Calculated properties

## bare copper(111), (cyclopentadienyl)tris(dimethylamido)hafnium adsorbed on a full inhibitor layer of butyl(dimethylamino)dimethylsilane (bound by SiMe2(nBu)(NMe2) → SiC8H20N* + ½ H2; 1.3 per nm²), 1.48 nm² cell
transition-state theory on r²SCAN+rVV10 results
remark: not checked against measurements; with estimated vibrations
Arrhenius activation energy for molecular desorption (250 °C): 0.82 eV
base-10 logarithm of the Arrhenius A factor for non-dissociative desorption in s⁻¹ at 250 °C: 19.1
150 °C rate constant for desorption as the intact molecule, as log10(k/s⁻¹): 9.3
250 °C rate constant for desorption as the intact molecule, as log10(k/s⁻¹): 11.2
350 °C rate constant for desorption as the intact molecule, as log10(k/s⁻¹): 12.4

## isolated system of one neutral arsenic atom and one neutral bromine atom, lowest electronic state found, relative to the separate atoms
scalar-relativistic ωB97M-V results
remark: not checked against measurements
energy relative to the separated atoms at R = 2 Å: -1.765 eV
energy relative to the separated atoms at R = 2.2 Å: -2.638 eV

## clean TiN(100) surface, F atom (in C4F6; bonded to C; F-C 1.30 Å; one of 2 alike) of reacted octafluorocyclobutane (split into C4F6 (on Ti) and 2 × F (on Ti)), coverage 0.86 per nm²
r²SCAN ΔSCF on r²SCAN+rVV10 geometries results
remark: not checked against measurements; other products may be lower
F 1s CLS in the initial-state approximation, relative to F bonded to C in gas-phase C4F8, after addition of the adsorbate-free slab's work function: -0.59 eV

## short-circuited CoSi2(001)/Hf0.5Zr0.5O2(001)/CoSi2(001) capacitor with a ferroelectric Pca2_1 film and Co-terminated electrodes, 8 cation planes thick, ordered alloy, fluorite-type CoSi2 strained to fit the film, abrupt single-domain model, polarization counted from cubic fluorite, polarized from bottom to top, with one O moved from the film's outermost layer into the electrode at the bottom interface, one per 53 Å², neutral cell
LDA on r²SCAN+rVV10 geometries results
remark: not checked against measurements; the electrode is strained by up to 5.1%; an unfinished lab check has two electrodes in the wrong order
E(O moved into electrode) − E(O on its original site): 2.39 eV

## free-standing 2H-MoTe2 monolayer with an adsorbed Pt atom
rev-vdW-DF2 results
remark: the same atoms are lower as another defect; not checked against measurements
binding energy of the free neutral atom to the sheet (positive if bound): 3.54 eV

## initially clean Pd(110) after adsorption of 18.7 Cl atoms per nm², removal of one surface atom as Pd(g), 0.86 nm² cell
RPBE//r²SCAN+rVV10 results
remark: not checked against measurements; a rebuilt layer, which a real surface needn't reach; an upper bound; its electronic state is in doubt; r2SCAN+rVV10's magnetism here may be an artefact
lowest-energy removal cost among the sites examined, any ligands taken off the surface: 2.87 eV

## wurtzite GaN alloyed with Dy at 16.7% of the cation sites, stress-free, one quasi-random Ga40Dy8N48 cell
HSE06 on r²SCAN+rVV10 geometries results
remark: this method missed its lab check; 4f levels left out
theoretical Eg (counting any defect levels): 3.2 eV

## 4H-carborundum, As_{Si}-N_{C} associate, 4H polytype, charge 0, on the Si site with 4 C at 1.88 to 1.89 Å and the C site with 4 Si at 1.88 to 1.90 Å, atom: Si with 1 N at 1.77 Å and 3 C at 1.86 to 1.90 Å, 1.8 Å from the defect
HSE06 ΔSCF on r²SCAN geometries results
remark: such values missed their lab check; the frozen core may make Si's shifts 10 to 20% too large
Si 2p core-level shift relative to the same site in the perfect crystal: 0.31 eV
Si 2p BE shift referenced to the mean over Si sites in the pristine host: 0.29 eV

## surface-hydroxylated α-Al2O3(0001) with bridge-bonded OH at an areal density of 15.3 nm⁻², band of the bend of OH bonded to two Al and Hf (mixed with the bend of OH bonded to two Al; the highest in wavenumber of 3 such; one mode per cell) at the reacting site after the step O-H* + O-HfCl3* → (O)2HfCl2* + HCl (earlier: HfCl4 binds at O-H and loses Cl as HCl), 1.4 nm² cell
PBEsol results
remark: not checked against measurements; the product may have lower forms
out-of-plane IR intensity per cell: 130 km/mol

## AlMe2Cl adsorbed on GaN(0001), with NH2 on three in four of the top Ga atoms and NH3 on the rest, coverage 0.95 per nm², intact
r²SCAN+rVV10 results
remark: the slab has an unscreened polarization field
shortest Al(adsorbate)-N(surface) bond length: 2.03 angstrom
d_min(H···Cl) for N-H···Cl hydrogen bonds donated by the surface: 2.44 angstrom
largest change in aluminum-chlorine bond length on adsorption: 0.091 angstrom
largest change in aluminum-carbon bond length on adsorption: 0.032 angstrom

## freestanding (011)-oriented Hf0.5Zr0.5O2 thin film 8 cation layers thick, cut from the ferroelectric orthorhombic Pca2_1 phase, polar axis c, Hf and Zr in alternate planes, at -1.5% biaxial strain, with 1 × (OH⁻ added on the positive face and H⁺ added on the negative face) per 36 Å² cell
r²SCAN+rVV10 results
remark: not checked against measurements
cation interlayer relaxation Δd_1,2 vs. bulk (counted from the P+ surface): -20.8 %
cation interlayer relaxation Δd_2,3 vs. bulk (counted from the P+ surface): 9.4 %
cation interlayer relaxation Δd_3,4 vs. bulk (counted from the P+ surface): -2.7 %
cation interlayer relaxation Δd_4,5 vs. bulk (counted from the P+ surface): 2.1 %
cation interlayer relaxation Δd_5,6 vs. bulk (counted from the P+ surface): -1.9 %
cation interlayer relaxation Δd_6,7 vs. bulk (counted from the P+ surface): 3.9 %

## CH2N adsorbate on Mo(110)
rev-vdW-DF2 results
Bader net charge Q_ads: -0.99 e
work function change upon adsorption at one adsorbate per 1.12 nm²: -0.17 eV
highest harmonic vibrational frequency of the adsorbate: 3054 cm⁻¹

## silicon nitride wet-etch step in which water, aided by H2SO4, cleaves the Si-N bond of the model cluster SiF3-N(SiH3)2 in aqueous solution, 3 further explicit waters, etchant at 1 mol/L, its parts already together, associative path
ωB97M-V/SMD//B3LYP-D4 results
remark: this method missed its lab check
ΔG of the reactant complex vs. separated reactants (25 °C): 24.4 kJ/mol
G(TS1) − G(separated reactants) for Si–O bond formation with H transfer at 25 °C: 39.0 kJ/mol
free-energy difference at 25 °C (first intermediate, an adduct, minus separated reactants): 34.4 kJ/mol
relative Gibbs energy of TS2 (hydrogen transfer, 25 °C, separated reactants as zero): 47.5 kJ/mol
Gibbs free energy of the second intermediate (adduct) relative to the separated reactants at 25 °C: 20.7 kJ/mol
ΔG(TS3, Si–O formation) vs. separated reactants at 25 °C: 44.1 kJ/mol

## dissociative electron ionisation of an isolated RuF6 molecule giving neutral RuF5, F⁺ and 2 outgoing electrons
ωB97M-V//ωB97X-D3(BJ) results
remark: not checked against measurements
minimum energy thermochemically required for the reaction at 0 K: 18.97 eV

## the gas-phase abstraction Ru(chd)(CO)3 + CH3 → Ru(cyclo[CH2CHCHCHCHCH])(CO)3 + CH4, chd: 1,3-cyclohexadiene
transition-state theory with Eckart tunneling on r²SCAN-D4//ωB97X-D3(BJ) results
remark: not checked against measurements
log₁₀[k∞(100 °C)/(cm³ molec⁻¹ s⁻¹)]: -14.8
log₁₀[k∞(200 °C)/(cm³ molec⁻¹ s⁻¹)]: -14.4
log₁₀[k∞(300 °C)/(cm³ molec⁻¹ s⁻¹)]: -14.2
log₁₀[k∞(400 °C)/(cm³ molec⁻¹ s⁻¹)]: -13.9

## CO overlayer on CoAl(110) with both Al and Co exposed, 0.91 nm² cell
RPBE//rev-vdW-DF2 results
remark: not checked against measurements
average E_ads at 1.1 adsorbates/nm², negative for exothermic adsorption: -1.90 eV
average E_ads at 6.6 adsorbates/nm², negative for exothermic adsorption: -1.79 eV
average E_ads at 8.8 adsorbates/nm², negative for exothermic adsorption: -1.61 eV
average E_ads at 9.9 adsorbates/nm², negative for exothermic adsorption: -1.39 eV
average E_ads at 11.0 adsorbates/nm², negative for exothermic adsorption: -1.20 eV
average E_ads at 13.2 adsorbates/nm², negative for exothermic adsorption: -0.89 eV